First-principles data

Within rev-vdW-DF2, the band of the O-H stretch of hydrogen-bonded OH bonded to two Zn (one mode per cell) at the reacting site before the step O-H* + O-WF5* → (O)2WF4* + HF (earlier: WF6 binds at O-H and loses F as HF) on a-InGaZnO4 (6.9 OH/nm²) (cell area 1.2 nm²) (remark: such values missed their lab check in r2SCAN+rVV10; one small patch, and a learned potential made the glass) is found to have a harmonic wavenumber of 3553 cm-1. Within r2SCAN meta-GGA, the P_Ge–O_i center in zinc blende GeSi (an ordered alloy, charge -1, C2v symmetry, local vibrational mode: the 3rd highest of 8) is found to have a harmonic wavenumber of 460 cm-1 and a harmonic wavenumber (64-site cell, one k-point) of 465 cm-1. The band of the in-plane vibration of H bonded to three Mo (mixed with the up-and-down vibration of H bonded to three Mo; the 2nd highest in wavenumber of 3 such; one mode per cell) at the reacting site before the step SiH2* → SiH* + H* (earlier: SiH4 dissociates at its bond to H, then the fragment gives H to the face) on bare Mo(110) (1.1 nm² cell) was studied in DFT (PBEsol) (remark: such values missed their lab check in r2SCAN+rVV10), where its harmonic wavenumber equals 845 cm-1. Within r2SCAN meta-GGA, the F_O–N_O center in hexagonal lanthana (charge 0, at a 6-fold site of O and a 4-fold site of O, Cs symmetry, local vibrational mode: the only one) (remark: its lab check passed, but had no case like this; may lie within the host's longitudinal optical band) is found to have a harmonic wavenumber of 570 cm-1 and a harmonic wavenumber (¹⁵N in place of ¹⁴N at the defect's N) of 560 cm-1. The band of the rock of CH3 bonded to N (mixed with the antisymmetric N-C stretch of CH3 bonded to N; the 3rd highest in wavenumber of 3 such; 2 modes per cell) at the reacting site after the step SiMe3* → SiMe2* + Me* (earlier: SiMe3(NMe2) dissociates at its bond to NMe2) on adsorbate-free Ru(0001) (cell area 1.0 nm²) was studied in r2SCAN+rVV10 (remark: such values missed their lab check in r2SCAN+rVV10; the product may have lower forms), where its harmonic wavenumber (intensity-weighted mean) equals 1053 cm-1 and its harmonic wavenumber with D in place of H equals 817 cm-1. Within rev-vdW-DF2, the band of the Si-O stretch of OH bonded to Hf and Si (one mode per cell) at the reacting site after the step Ge-O-H* + HfCl4 → Ge-O-HfCl3* + HCl (earlier: GeCl4 binds at O-H and loses Cl as HCl, then H2O replaces the grafted group's Cl with OH, releasing HCl (three times)) on (101) surface of α-cristobalite SiO2 with 4.9 Q³ silanols/nm² (cell area 1.6 nm²) (remark: such values missed their lab check in r2SCAN+rVV10; the product may have lower forms; less sure, as it couples to atoms that were held) is found to have a harmonic wavenumber of 764 cm-1. The band of the antisymmetric B-H stretch of BH2 bonded to Si and Sn (one mode per cell) at the reacting site after the step BH3(g) → BH2* + H* (at the two atoms of one dimer (bare Si and bare Sn)) on (2×1) reconstruction of clean Si(001) (cell area 2.4 nm²) was studied in rev-vdW-DF2 (remark: the product may have lower forms), where its harmonic wavenumber equals 2529 cm-1. Within rev-vdW-DF2, the band of the Si-O stretch of O bonded to Al and Si (mixed with the Al-O stretch of O bonded to Al and Si; one mode per cell) at the reacting site after the step O-H* + SiMe3(NMe2) → O-SiMe3* + HNMe2 on AlN(10-10), with one OH on each top Al and one H on each top N (0.9 nm² cell) (remark: the product may have lower forms) is found to have a harmonic wavenumber of 997 cm-1. The band of the antisymmetric deformation of CH3 bonded to Al and Hf (the lower in wavenumber of 2 such; one mode per cell) at the reacting site after the step O-H* + AlMe3 → O-AlMe2* + CH4 on hydroxylated monoclinic HfO2(-111), with 2.3 terminal OH and 2.3 bridging OH per nm² (1.3 nm² cell) was studied in rev-vdW-DF2 (remark: such values missed their lab check in r2SCAN+rVV10; the product may have lower forms), where its harmonic wavenumber equals 1360 cm-1. The band of the scissor of CH2 bonded to C and Ru (mixed with the C-C stretch of CH2 bonded to C and Ru; 2 modes per cell) at the reacting site after the step Ru(dmbd)(CO)3 → Ru(dmbd)(CO)2* + CO* (dmbd = 2,3-dimethylbutadiene) on adsorbate-free W(110) (cell area 1.1 nm²) was studied in DFT (PBEsol) (remark: such values missed their lab check in r2SCAN+rVV10; the product may have lower forms), where its harmonic wavenumber (intensity-weighted mean) equals 1449 cm-1. Within RPBE at r2SCAN's lattice, the N_O–H_i center in alpha-quartz germania in P3121 (charge +1, C1 symmetry, local vibrational mode: the 2nd highest of 3, a bend or wag of H across its bond to N) is found to have a harmonic wavenumber of 1147 cm-1. The band of the antisymmetric N-C stretch of CH3 bonded to N (one mode per cell) at the reacting site after the step SiMe3(NMe2) → SiMe3* + NMe2* on InP(110), clean surface (cell area 1.5 nm²) was studied in rev-vdW-DF2 (remark: the product may have lower forms), where its harmonic wavenumber equals 1165 cm-1. Within HSE06 at r2SCAN's lattice, the F_O–H_i center in B1 magnesium oxide (charge 0, C3v symmetry, local vibrational mode: the highest of 2, 2-fold degenerate) is found to have a harmonic wavenumber of 1621 cm-1. Within RPBE at r2SCAN's lattice, Si on In's site next to Zn on In's site in bixbyite In2O3 in Ia-3 (charge 0, C1 symmetry, local vibrational mode: the 3rd highest of 4 found about its light atoms) (remark: its lab check passed, but had no case like this; the structure may be metastable in r2SCAN) is found to have a harmonic wavenumber of 714 cm-1. The band of the N-H stretch of weakly hydrogen-bonded NH bonded to two Si (one mode per cell) at the reacting site after the step N-H* + Hf(NMe2)4 → N-Hf(NMe2)3* + HNMe2 on amorphous Si3N4 with 4.3 NH2/nm² and 4.3 NH/nm² (cell area 1.2 nm²) was studied in DFT (PBEsol) (remark: such values missed their lab check in r2SCAN+rVV10; one small patch, and a learned potential made the glass; the product may have lower forms), where its harmonic wavenumber equals 3493 cm-1. Within r2SCAN+rVV10, the band of the Zr-O stretch of O bonded to Hf and Zr (mixed with the antisymmetric Zr-O stretch of O bonded to Hf and three Zr; one mode per cell) at the reacting site after the step O-HfCl3* + H2O → O-HfCl2(OH)* + HCl (earlier: HfCl4 binds at O-H and loses Cl as HCl) on hydroxylated (-111) surface of monoclinic ZrO2 with 4.5 bridging OH groups per nm² (cell area 1.3 nm²) (remark: such values missed their lab check in r2SCAN+rVV10; the product may have lower forms; less sure, as it couples to atoms that were held) is found to have a harmonic wavenumber of 605 cm-1 and a harmonic wavenumber with D in place of H of 605 cm-1.